Crystal & Case & Functional & Remark & Result \\
\hline
an adlayer of N(CH3)2 on Al/Cu-terminated η2-CuAl(001) (axes b < c < a) & 1.23 nm² cell & rev-vdW-DF2 & not checked against measurements; the surface itself rearranges & E$_f$/adsorbate (mean) at 2.4 per nm², gas references CH$_4$, NH$_3$ and H$_2$ 0.76 eV; E$_f$/adsorbate (mean) at 3.2 per nm², gas references CH$_4$, NH$_3$ and H$_2$ 0.87 eV; E$_f$/adsorbate (mean) at 4.1 per nm², gas references CH$_4$, NH$_3$ and H$_2$ 0.98 eV; E$_f$/adsorbate (mean) at 4.9 per nm², gas references CH$_4$, NH$_3$ and H$_2$ 1.08 eV \\
adlayer of PtCp on Pt(111) & 1.69 nm² cell & r²SCAN+rVV10//rev-vdW-DF2 & not checked against measurements & average formation energy per adsorbed species at 5.3 per square nanometre, referred to solid platinum and the gases CH$_4$ and H$_2$ 6.51 eV \\
layer of B adatoms on the (100) surface of Rh & 1.16 nm² cell & optB88-vdW//rev-vdW-DF2 & the surface itself rearranges; lies above a mixture of thinner and denser layers in rev-vdW-DF2 & mean formation energy per adsorbate at 10.3 per nm², against BH$_3$(g) and H$_2$(g) -1.76 eV \\
NH(ads) on Ir(100) & 1.19 nm² cell & rev-vdW-DF2 & lies above a mixture of thinner and denser layers in rev-vdW-DF2 & mean formation energy per adsorbate at 11.8 per nm², against NH$_3$(g) and H$_2$(g) 0.33 eV \\
Al-terminated Ni$_2$Al$_3$(10$\bar{1}$1) with an adlayer of CH$_3$CH(CH$_2$)CH$_3$ & 1.21 nm² cell & rev-vdW-DF2 & not checked against measurements; the surface itself rearranges; a forced packing, past saturation & mean formation energy per adsorbate at 7.4 per nm², against CH$_4$(g) and H$_2$(g) 3.85 eV \\
adlayer of acac on Al/Cu-terminated θ-CuAl2(101) & 1.88 nm² cell, acac: acetylacetonate & r²SCAN+rVV10//rev-vdW-DF2 & not checked against measurements & E$_f$/adsorbate (mean) at 0.5 per nm², gas references CH$_4$, H$_2$O and H$_2$ 3.88 eV; E$_f$/adsorbate (mean) at 1.1 per nm², gas references CH$_4$, H$_2$O and H$_2$ 3.92 eV; E$_f$/adsorbate (mean) at 1.6 per nm², gas references CH$_4$, H$_2$O and H$_2$ 3.97 eV; E$_f$/adsorbate (mean) at 2.1 per nm², gas references CH$_4$, H$_2$O and H$_2$ 4.03 eV; E$_f$/adsorbate (mean) at 3.2 per nm², gas references CH$_4$, H$_2$O and H$_2$ 4.19 eV \\
an adlayer of atomic Ni on Ni/Si-terminated NiSi(010) (axes b < a < c) & 1.16 nm² cell & optB88-vdW//rev-vdW-DF2 & not checked against measurements; the surface itself rearranges; at best metastable in rev-vdW-DF2; lies above a mixture of thinner and denser layers in rev-vdW-DF2 & E$_f$ per adsorbate at 10.4 nm⁻² (average, referenced to bulk Ni) -0.15 eV \\
an adlayer of acac on Al-terminated NiAl(100) & 1.49 nm² cell, acac: acetylacetonate & optB88-vdW//rev-vdW-DF2 & not checked against measurements; a forced packing, past saturation & E$_f$/adsorbate (mean) at 4.0 per nm², gas references CH$_4$, H$_2$O and H$_2$ 2.42 eV \\
atomic oxygen adsorbed as a layer on Al/Ru-terminated RuAl(110) & 1.01 nm² cell & r²SCAN+rVV10//rev-vdW-DF2 & not checked against measurements; the surface itself rearranges; lies above a mixture of thinner and denser layers in rev-vdW-DF2; may be far too high, as forms that rebuild the surface were set aside; the slab's lower magnetic state isn't used & average formation energy per adsorbate with respect to O$_2$ gas, 13.8 adsorbates/nm² -3.09 eV \\